Calculated properties

Task: estimate the r2SCAN+U+rVV10 result for C2H14F4N2O2V in P-1.
Answer: shortest H–O distance 0.98 angstrom, shortest N–H distance 1.03 angstrom, shortest H–C distance 1.09 angstrom, shortest V–O distance 1.61 angstrom and shortest H–F distance 1.65 angstrom

In the lab, MnCoGe (Pnma) shows a saturation moment per atom of 1.38 μB (TiNiSi type).
Q: What does DFT-r2SCAN give for TiNiSi-type MnCoGe?
A: The Js is 1.20 T and the spin polarization at the Fermi level is 85 %.